Computed values

With harmonic transition-state theory on RPBE//rev-vdW-DF2, we obtain for MoO(OH)* + H* -> MoO* + H2O* on Mo (321) (remark: only an estimate, as no saddle converged) a log10 of the forward rate constant in s⁻¹ (200 °C, per site at unit coverages) of -1.7, a log10 of the forward rate constant in s⁻¹ (300 °C, per site at unit coverages) of 0.9, a log10 of the forward rate constant in s⁻¹ (400 °C, per site at unit coverages) of 2.7 and a log10 of the backward rate constant in s⁻¹ (300 °C, per site at unit coverages) of 10.4.

Calculations on Cu on Ti's site in TiN (space group Fm-3m) (rich limits set by the pure elements or spontaneous vacancies, ignoring other compounds) with r2SCAN (remark: not checked against measurements) yield a solution energy (Ti-rich, Cu from bulk Cu) of 3.71 eV and a solution energy (N-rich, Cu from bulk Cu) of 1.50 eV.

Calculations on an O atom (bonded to 1 In, 1 Ga and 1 Zn at 1.88 to 2.06 Å) in low-density amorphous structure of InGaZnO4 at 5.24 grams per cubic centimetre (quenched sample no. 3, free of defects) with HSE06 on r2SCAN geometries (remark: such values missed their lab check; a learned potential made the glass) yield a quadrupole coupling C_Q of ¹⁷O of -4.74 MHz.

With HSE06, we obtain for the carbon–germanium complex (C_O–Ge_Si) in α-quartz SiO2 (space group No. 154) (charge 0, spin 1, about C1 symmetry, nucleus: O with 1 Si at 1.60 Å and 1 Ge at 1.74 Å, 2.93 Å from the atom with the most spin) a principal ¹⁷O hyperfine value (smallest in size) of -3.42 MHz, a principal ¹⁷O hyperfine value (middle in size) of -3.88 MHz, a principal ¹⁷O hyperfine value (largest in size) of -7.63 MHz and a core-polarization part of the isotropic ¹⁷O hyperfine coupling of 0.85 MHz.